First-principles data

## defective α-AlF3(01-12) surface with one AlF3 added as an ad-unit, reaction Al* + 3 F* + Hacnac(g) → AlF2(acnac)(g) + HF(g) (acnac = 4-iminopent-2-en-2-olate) at the added Al atom (originally bonded to 5 F), 1.92 nm² supercell
RPBE//r2SCAN+rVV10 results
remark: r2SCAN+rVV10 missed its lab check on which materials etch
overall ΔE per removed atom: 1.03 eV

## YF3(010), reaction Y* + 3 F* + 3 SiBr4(g) → Y vacancy + YBr3(g) + 3 SiFBr3(g) at a top Y atom (originally bonded to 8 F), 1.66 nm² cell
rev-vdW-DF2//r2SCAN+rVV10 results
remark: r2SCAN+rVV10 missed its lab check on which materials etch
overall ΔE per removed atom: 4.37 eV